4H-SiC, B in an interstitial position, 4H, q = 0, S = 1/2, approx. Cs point group | DD-PBE0 on HSE06 geometries (remark: this charge is never the stable one) | total spin population on the B atoms: 0.07 electrons | total spin population on the C atoms: 0.62 electrons | total spin population on the Si atoms: 0.30 electrons